First-principles data

orthorhombic Ti5Pb (Cmmm, #65) (+0.5% (001) biaxial strain) was studied in PBEsol, where its density of states within about 0.2 eV of the Fermi energy equals 1.253 states/eV per atom, its strain energy equals 0.182 meV per atom and its mean biaxial stress (tension positive) equals 0.532 GPa.
Within mTASK, hexagonal Hf6RhIn2 (P-62m, #189) is found to have a density of states within about 0.2 eV of the Fermi energy of 0.778 states/eV per atom.
Within HISS, rhombohedral Nb2V3Mo (R-3m, #166) is found to have a density of states within about 0.2 eV of the Fermi energy of 0.253 states/eV per atom.
Within r2SCAN, tetragonal WFe3Si2 (P4/mmm, #123) (under 12 GPa pressure) is found to have a density of states within about 0.2 eV of the Fermi energy of 0.380 states/eV per atom.
monoclinic Ca3In2Ge4 (C2/m, #12) was studied in SCAN, where its density of states within about 0.2 eV of the Fermi energy equals 0.167 states/eV per atom.
Within vdW-DF3-opt2, orthorhombic CaPdS2O (Cmcm, #63) is found to have a density of states within about 0.2 eV of the Fermi energy of 0.476 states/eV per atom.
hexagonal TaWIr6 (P-6m2, #187) (biaxially strained by +2% in the (0001) plane, cell otherwise fixed) was studied in BEEF-vdW, where its density of states within about 0.2 eV of the Fermi energy equals 0.515 states/eV per atom, its strain energy equals 26.56 meV per atom and its mean biaxial stress (tension positive) equals 13.64 GPa.
tetragonal ZrMnGe (I4/mmm, #139) was studied in PBEsol+SOC, where its density of states within about 0.2 eV of the Fermi energy equals 0.723 states/eV per atom, its maximum site-projected spin moment equals 1.899 μ_B and its maximum absolute local orbital moment equals 0.015 μ_B.
Ti3Fe4Ga (P4/mmm) was studied in PBEsol (remark: doubtful: two programs disagree under PBEsol), where its density of states within about 0.2 eV of the Fermi energy equals 0.554 states/eV per atom.
RuIrCo (P3m1) was studied in BEEF-vdW, where its density of states within about 0.2 eV of the Fermi energy equals 1.051 states/eV per atom, its spin polarisation of the electronic states near the Fermi level equals -9.71 %, its maximum site-projected spin moment equals 1.756 μ_B, its magneto-crystalline anisotropy energy per atom (positive values indicate an easy axis) equals 0.492 meV per atom, its volumetric magnetocrystalline anisotropy Kmc (positive for easy axis, negative for easy plane) equals 5.891 MJ/m³ and its element-resolved orbital moment for the most magnetic element equals 0.104 μ_B.
Within r2SCAN, tetragonal YGe2 (I4_1/amd, #141) (+2% (001) biaxial strain) is found to have a density of states within about 0.2 eV of the Fermi energy of 0.317 states/eV per atom, a strain energy of 7.787 meV per atom and a mean biaxial stress (tension positive) of 2.780 GPa.
monoclinic Ti3MoSi4 (Pm, #6) (-4.5% (001) biaxial strain) was studied in LAK, where its density of states within about 0.2 eV of the Fermi energy equals 0.520 states/eV per atom.
Within LDA, tetragonal Nb3Si2 (P4/mbm, #127) (biaxially strained by -3% in the (110) plane, cell otherwise fixed) is found to have a density of states within about 0.2 eV of the Fermi energy of 0.690 states/eV per atom.
tetragonal AgCu2Cl4 (P-42m, #111) was studied in PBEsol (remark: doubtful: the average over energy may be far from the value at the Fermi level itself, and can even change the other way), where its density of states within about 0.2 eV of the Fermi energy equals 1.048 states/eV per atom.
Within r²SCAN+rVV10, tetragonal NiGeO2 (P4/nmm, #129) is found to have a density of states within about 0.2 eV of the Fermi energy of 0.092 states/eV per atom.
tetragonal CuCdGe2As4 (I-4, #82) (+1.2% (001) biaxial strain) was studied in r2SCAN (remark: doubtful: the average over energy may be far from the value at the Fermi level itself, and can even change the other way), where its density of states within about 0.2 eV of the Fermi energy equals 0.473 states/eV per atom.